First-principles data

According to DFT-PBEsol, the (110) surface of CaLa2Cu3 (P4/mmm) (10.0 Å film) has a density of states within about 0.2 eV of the Fermi energy of 0.902 states/eV per atom.
At the DFT-r2SCAN level, tetragonal V<sub>2</sub>Co<sub>2</sub>Au (No. 127) shows a density of states within about 0.2 eV of the Fermi energy of 0.982 states/eV per atom.
According to r2SCAN+D3(BJ)-ATM, hexagonal vanadium diboride(10-11) (11.7 Å thick layer) has a density of states within about 0.2 eV of the Fermi energy of 0.339 states/eV per atom.
At the DFT-r2SCAN level, YHfCu4 (P4/mmm) shows a density of states within about 0.2 eV of the Fermi energy of 0.388 states/eV per atom.
At the DFT-r2SCAN level, trigonal Cr<sub>2</sub>Mn(11-20) (No. 164) (9.8 Å thick layer) shows a density of states within about 0.2 eV of the Fermi energy of 1.322 states/eV per atom.
At the DFT (LDA) level, orthorhombic YScGa(100) (No. 62) (7.6 Å thick layer) shows a density of states within about 0.2 eV of the Fermi energy of 1.037 states/eV per atom.
At the r2SCAN+D3(BJ)-ATM+SOC level, tetragonal Ag<sub>9</sub>Cu(110) (No. 83) (4.5 Å thick layer) (remark: doubtful: the k-mesh, or the interpolation on it, may be too coarse) shows a density of states within about 0.2 eV of the Fermi energy of 0.232 states/eV per atom.
According to DFT-r2SCAN, the (110) surface of B19 TiPt (Pmma) (7.1 Å film) has a density of states within about 0.2 eV of the Fermi energy of 0.805 states/eV per atom.
According to DFT (LDA), L12 Ni<sub>3</sub>In has a density of states within about 0.2 eV of the Fermi energy of 1.397 states/eV per atom, an average electron speed at the Fermi level of 1.960 10⁵ m/s and a highest spin moment of any atom of 0.000 μB.
At the DFT-HSE06 level, the (100) surface of YNi2Al2 (I4/mmm) (8.1 Å film) shows a density of states within about 0.2 eV of the Fermi energy of 0.522 states/eV per atom.
According to DFT (LDA), monoclinic Ba<sub>3</sub>Ag<sub>4</sub>Sn<sub>2</sub> (No. 12) has a density of states within about 0.2 eV of the Fermi energy of 0.697 states/eV per atom.
According to DFT-PBEsol, the (110) surface of TiW2CrN2 (P4mm) (8.4 Å film) has a density of states within about 0.2 eV of the Fermi energy of 0.453 states/eV per atom.
According to DFT-PBEsol, orthorhombic HfCoAl<sub>2</sub> (No. 63) has a density of states within about 0.2 eV of the Fermi energy of 0.498 states/eV per atom, a G<sub>VRH</sub> of 77.77 GPa, a VRH-averaged elastic modulus E of 198.2 GPa, a ν<sub>H</sub> of 0.274, a polycrystalline longitudinal elastic wave velocity v<sub>l</sub> of 5.589 km/s and a v<sub>t</sub> (polycrystal) of 3.116 km/s.
At the DFT-r2SCAN level, the (100) surface of ZrAl2Si (I4/mmm) (9.6 Å film) shows a density of states within about 0.2 eV of the Fermi energy of 0.354 states/eV per atom.
At the DFT-r2SCAN level, triclinic ZrTiSi<sub>4</sub>(010) (No. 2) (10.0 Å thick layer) shows a density of states within about 0.2 eV of the Fermi energy of 0.475 states/eV per atom.
According to r2SCAN+rVV10, tetragonal Mn<sub>2</sub>AlSi(110) (No. 123) (6.1 Å thick layer) has a density of states within about 0.2 eV of the Fermi energy of 0.556 states/eV per atom, a spin polarisation in the vicinity of the Fermi level of -23.36 % and a highest spin moment of any atom of 3.326 μB.